{"compound": "a-Ga2O3", "system": "Ga atom (neighbours O at 1.80, 1.81, 1.85 and 1.85 Å; nearest metal Ga at 3.02 Å; 4.53 Å from the defect) at an O vacancy (charge +1; the missing O was bonded to 3 Ga; nearest metals Ga at 1.7 Å, Ga at 1.9 Å, Ga at 2.4 Å, Ga at 3.3 Å and Ga at 3.6 Å)", "method": "HSE06 on r2SCAN geometries", "remark": "not checked against measurements; a learned potential made the glass; this method's Ga and In couplings were 30 to 70% too small in two measured radicals; the isotropic part lacks core polarization; this form is never the stable one in HSE06", "isotropic ⁶⁹Ga hyperfine interaction A_iso [MHz]": 66.9, "⁶⁹Ga hyperfine tensor eigenvalue closest to zero [MHz]": 63.7, "principal ⁶⁹Ga hyperfine coupling constant of intermediate magnitude [MHz]": 64.0, "largest-magnitude principal component of the gallium-69 hyperfine interaction [MHz]": 73.0}